Compound & Symmetry & Case & Method & Remark & Result \\
\hline
rhombohedral CSi$_{3}$ & No. 148 & - & r2SCAN & - & mean distance to the nearest neighbour 1.856 Å; mean distance from C to its 4 nearest neighbours 1.856 Å \\
B31 MnP & - & (100) face, 10.4 Å thin film & PBE & - & mean distance to the nearest neighbour 2.283 Å; distance between the film's outermost nuclei 9.841 Å; shortest distance between two atoms 2.271 Å \\
orthorhombic MoWSTe$_{3}$ & No. 26 & sheet, 1-layer-thick film & rev-vdW-DF2 & - & mean distance to the nearest neighbour 2.573 Å; height between the outermost atoms 3.772 Å; lattice constant a 3.434 Å; lattice constant b 5.935 Å \\
hexagonal TiBeB & No. 187 & (11$\bar{2}$0) face, 6.6 Å thin film & PBE & - & mean distance to the nearest neighbour 2.002 Å; distance between the film's outermost nuclei 5.143 Å; shortest distance between two atoms 1.831 Å \\
SnSiO4 & Pmn21 & (100) surface, 7.5 Å film & PBE & doubtful: the cell's symmetry or starting geometry may have kept it from a lower structure & mean distance to the nearest neighbour 1.837 Å; distance between the film's outermost nuclei 6.758 Å; shortest distance between two atoms 1.638 Å \\
monoclinic W$_{2}$S$_{3}$Se & No. 8 & sheet, 2-layer slab & PBE+D3(BJ) & - & mean distance to the nearest neighbour 2.428 Å; height between the outermost atoms 9.492 Å; mean spacing of the layers 6.186 Å \\
monoclinic Sn$_{2}$Ni$_{3}$Sb$_{2}$ & No. 12 & (110) face, 11.4 Å thin film & PBEsol & - & mean distance to the nearest neighbour 2.521 Å; distance between the film's outermost nuclei 10.70 Å; shortest distance between two atoms 2.461 Å \\
tetragonal BeLiP & No. 129 & (100) face, 7.2 Å thin film & PBE & - & mean distance to the nearest neighbour 2.258 Å; distance between the film's outermost nuclei 5.443 Å; shortest distance between two atoms 2.087 Å \\
vacancy-ordered double perovskite Cs2WCl6 & Fm-3m & (110) surface, 10.7 Å film & r2SCAN & - & mean distance to the nearest neighbour 2.645 Å; distance between the film's outermost nuclei 10.57 Å; shortest distance between two atoms 2.354 Å \\
TiAlO3 & R-3 & (11-20) surface, 7.4 Å film & PBE & - & mean distance to the nearest neighbour 1.859 Å; distance between the film's outermost nuclei 6.650 Å; shortest distance between two atoms 1.793 Å \\
orthorhombic VTi$_{3}$CN & No. 44 & (100) face, 6.1 Å thin film & PBE & - & mean distance to the nearest neighbour 2.008 Å; distance between the film's outermost nuclei 4.332 Å; shortest distance between two atoms 1.884 Å \\
PtNiSi2 & Pmn21 & (010) surface, 10.7 Å film & PBEsol & - & mean distance to the nearest neighbour 2.329 Å; distance between the film's outermost nuclei 9.567 Å; shortest distance between two atoms 2.274 Å \\
rhombohedral Ti$_{3}$WC$_{4}$ & No. 166 & (11$\bar{2}$0) face, 4.6 Å thin film & PBE & - & mean distance to the nearest neighbour 2.097 Å; distance between the film's outermost nuclei 3.188 Å; shortest distance between two atoms 2.043 Å \\
monoclinic SnSi$_{2}$CGe$_{2}$ & No. 8 & (010) face, 3.7 Å thin film & PBE & - & mean distance to the nearest neighbour 2.070 Å; distance between the film's outermost nuclei 3.131 Å; shortest distance between two atoms 1.795 Å \\
tetragonal ZrHfO$_{4}$ & No. 88 & (110) face, 7.1 Å thin film & LDA & - & mean distance to the nearest neighbour 1.997 Å; distance between the film's outermost nuclei 5.618 Å; shortest distance between two atoms 1.975 Å \\
tetragonal Ti$_{2}$ZrN$_{3}$ & No. 139 & (110) face, 6.5 Å thin film & PBEsol & - & mean distance to the nearest neighbour 2.065 Å; distance between the film's outermost nuclei 4.614 Å; shortest distance between two atoms 1.977 Å \\
monoclinic SnVSSe$_{3}$ & No. 8 & sheet, 2-layer slab & PBE+D3(BJ) & - & mean distance to the nearest neighbour 2.470 Å; height between the outermost atoms 8.829 Å; mean spacing of the layers 5.747 Å \\
monoclinic MoNbS$_{4}$ & No. 12 & sheet, 2-layer slab & PBE+D3(BJ) & - & mean distance to the nearest neighbour 2.417 Å; height between the outermost atoms 9.107 Å; mean spacing of the layers 5.962 Å \\
orthorhombic BiCdS$_{2}$Cl & No. 62 & (001) face, 6.3 Å thin film & PBEsol & - & mean distance to the nearest neighbour 2.594 Å; distance between the film's outermost nuclei 4.846 Å; shortest distance between two atoms 2.519 Å \\
hexagonal SnFe$_{3}$ & No. 194 & (0001) face, 6.4 Å thin film & PBEsol & - & mean distance to the nearest neighbour 2.485 Å; distance between the film's outermost nuclei 4.823 Å; shortest distance between two atoms 2.386 Å \\
tetragonal NbN & No. 109 & (110) face, 5.1 Å thin film & PBE & - & mean distance to the nearest neighbour 2.122 Å; distance between the film's outermost nuclei 4.028 Å; shortest distance between two atoms 2.094 Å \\
tetragonal GeO$_{2}$ & - & (001) face, 8.7 Å thin film & PBE & - & mean distance to the nearest neighbour 1.838 Å; distance between the film's outermost nuclei 7.638 Å; shortest distance between two atoms 1.809 Å \\
hexagonal CdS & - & (10$\bar{1}$0) face, 7.3 Å thin film & PBE & - & mean distance to the nearest neighbour 2.487 Å; distance between the film's outermost nuclei 5.333 Å; shortest distance between two atoms 2.446 Å \\
tetragonal Al$_{3}$CuNiIr & No. 99 & (110) face, 8.4 Å thin film & PBE & - & mean distance to the nearest neighbour 2.508 Å; distance between the film's outermost nuclei 6.662 Å; shortest distance between two atoms 2.413 Å \\
monoclinic WNbS$_{2}$Se$_{2}$ & No. 8 & sheet, 2-layer slab & PBE+D3(BJ) & - & mean distance to the nearest neighbour 2.462 Å; height between the outermost atoms 9.349 Å; mean spacing of the layers 6.059 Å \\
ZnTe & - & (10-10) film, about 11 Å thick, with Se for the outermost Te & PBE & - & mean distance to the nearest neighbour 2.543 Å; height between the outermost atoms 8.639 Å; distance from a replaced site to the nearest atom of the rest of the film 2.372 Å \\
hexagonal SiC & No. 194 & (10$\bar{1}$0) face, 7.4 Å thin film & PBEsol & - & mean distance to the nearest neighbour 1.986 Å; distance between the film's outermost nuclei 6.386 Å; shortest distance between two atoms 1.960 Å \\
ZnPtSc$_{2}$ & - & (110) film, t ≈ 9 Å, outermost Sc atoms replaced with Ta & PBEsol & - & mean distance to the nearest neighbour 2.619 Å; height between the outermost atoms 7.784 Å; distance from a replaced site to the nearest atom of the rest of the film 2.489 Å \\
CaF2-type NiSi$_{2}$ & - & (110) face, 3.8 Å thin film & PBE & - & mean distance to the nearest neighbour 2.312 Å; distance between the film's outermost nuclei 2.074 Å; shortest distance between two atoms 2.312 Å \\
HfZrTi2N2 & Cmmm & (100) surface, 3.5 Å film & PBEsol & - & mean distance to the nearest neighbour 2.094 Å; distance between the film's outermost nuclei 2.539 Å; shortest distance between two atoms 2.016 Å \\
trigonal Al$_{2}$Co & No. 164 & (11$\bar{2}$0) face, 5.5 Å thin film & PBEsol & - & mean distance to the nearest neighbour 2.364 Å; distance between the film's outermost nuclei 4.271 Å; shortest distance between two atoms 2.315 Å \\
orthorhombic GaScN$_{2}$ & No. 59 & (010) face, 6.7 Å thin film & PBE & - & mean distance to the nearest neighbour 2.157 Å; distance between the film's outermost nuclei 4.467 Å; shortest distance between two atoms 2.126 Å \\